Calculated properties

* Si on Hf's site near the interface of monoclinic HfO2(001) on amorphous SiO2, site bonded to 7 O atoms, 1.3 Å on the monoclinic HfO₂ side of interface 1: r2SCAN (remark: one site in one model; the same calculation in HSE06 missed its lab check) effective correlation energy U_eff at charge state 0 4.23 eV, effective correlation energy U_eff at charge state -1 -0.53 eV
* N vacancy near the interface of a Si₃N₄ layer on the polar faces of Al₀.₂₅Ga₀.₇₅N, amorphous Si₃N₄ on Al₀.₂₅Ga₀.₇₅N(0001) (metal polarity), interface 1, 5.5 Å into the Si₃N₄, Si coordination 3: TASK (remark: one site in one model; the defect moves or rebonds away from this site; the same calculation in HSE06 missed its lab check) effective correlation energy U_eff at charge state 0 -1.25 eV
* O_i near the a-HfO₂/a-InGa₃Zn₂O₈ interface, in a-InGa₃Zn₂O₈ 1.0 Å from interface 2, nearest neighbours 1 Hf + 1 In + 2 O when q = +2, 2 Hf + 1 In when q = -2: r2SCAN (remark: one site in one model; the defect moves or rebonds away from this site; the same calculation in HSE06 missed its lab check) effective correlation energy U_eff at charge state 0 1.47 eV
* O vacancy near the o-Hf₀.₅Zr₀.₅O₂(100)/a-Al₂O₃ interface, interface 2, depth 3.9 Å into a-Al₂O₃, 3 aluminum neighbors: r2SCAN (remark: one site in one model; a nearby site is lower; a lower state of another sort isn't counted; includes a wider rearrangement of the stack; not converged with the cell's size; a lower structure may be missing; the same calculation in HSE06 missed its lab check) effective correlation energy U_eff at charge state +1 -1.32 eV
* C interstitial near the nitrided SiO₂–4H-SiC(112̄0) interface, 0.1 Å inside amorphous SiO₂ from interface 2, 1×H + 1×N + 1×Si bonding in charge state +2, 1×O + 2×Si in charge state -2: HISS (remark: one site in one model; includes a wider rearrangement of the stack; its rebonding leaves an atom further out short of a bond; the defect moves or rebonds away from this site; the same calculation in HSE06 missed its lab check) effective correlation energy U_eff at charge state 0 3.88 eV
* substitutional aluminum (Al_Hf) near the interface in an amorphous HfO₂-on-Al₂O₃ stack, both layers amorphous, interface 2, depth 1.1 Å into a-HfO₂, 6 oxygen neighbors: HISS (remark: one site in one model; includes a wider rearrangement of the stack; involves a charge at which the stack's own anions bond to each other; not converged with the cell's size; the same calculation in HSE06 missed its lab check) effective correlation energy U_eff at charge state 0 -0.19 eV
* O vacancy near the interface of SiO2 on Si3N4 (model 2), interface 1, depth 5.4 Å into a-SiO₂, 2 silicon neighbors: HSE06 (remark: one site in one model; the carrier is trapped on other atoms nearby; its rebonding leaves an atom further out short of a bond; this method missed its lab check) effective correlation energy U_eff at charge state +1 -1.00 eV
* phosphorus vacancy near the interface of HfO₂ with the In-terminated (001) surface of InP, 2.0 Å into the InP from interface 2, the lower cation-terminated (001) face of InP against HfO2, at a site bonded to 4 In: HISS (remark: one site in one model; the defect moves or rebonds away from this site; includes a wider rearrangement of the stack; not converged with the cell's size; the same calculation in HSE06 missed its lab check) effective correlation energy U_eff at charge state -2 -0.50 eV, effective correlation energy U_eff at charge state -3 0.94 eV
* In vacancy near the interface of pseudomorphic In₀.₅Ga₀.₅As on InP(001), 5.1 Å into the In₀.₅Ga₀.₅As from interface 1, site bonded to 4 As: HISS (remark: one site in one model; the defect moves or rebonds away from this site; the same calculation in HSE06 missed its lab check) effective correlation energy U_eff at charge state -1 0.28 eV
* O vacancy near the interface of Hf₀.₅Zr₀.₅O₂ on SiO₂ on Si(001), 1.1 Å into the amorphous Hf0.5Zr0.5O2 from interface 2, the first interface of SiO2 with Hf0.5Zr0.5O2, at a site bonded to 1 Hf + 2 Zr: HISS (remark: one site in one model; not converged with the cell's size; a lower structure may be missing; the same calculation in HSE06 missed its lab check) effective correlation energy U_eff at charge state +1 0.07 eV
* oxygen interstitial (O_i) in a-In-Ga-Zn-O with In:Ga:Zn = 1:3:2, site whose relaxed q = 0 state is a peroxy group, bonds in Å: first O to Ga 1.88 and Zn 2.05, second O to Zn 2.13 and In 2.21: HISS (remark: a learned potential made the glass; not checked against measurements, and a related check on crystals missed; a single hole may be bound too weakly; one site in one model; includes a lasting rearrangement of the glass) U_eff -0.96 eV
* O vacancy in the vicinity of the a-SiO₂/a-ZrO₂ interface, 0.6 Å deep in the a-ZrO₂ layer measured from interface 2, bonded to 1 Si and 2 Zr: HISS (remark: one site in one model; includes a wider rearrangement of the stack; not converged with the cell's size; the same calculation in HSE06 missed its lab check) effective correlation energy U_eff at charge state -1 0.30 eV